Computed values

* P-substituted anatase TiO2 with 4 of the Ti atoms replaced and 1 removed in every 12 formula units, minimum-energy configuration among those examined, symmetry P1, at zero applied stress: r²SCAN+rVV10 (remark: not checked against measurements; the anatase cell is partly reconstructed) mean distance between titanium and its coordinating neighbours 1.916 Å, shortest Ti bond length 1.755 Å, CN_eff(Ti) 5.2, largest titanium shift from the ideal position 0.98 Å, mean distance between phosphorus and its coordinating neighbours 1.534 Å, shortest P bond length 1.495 Å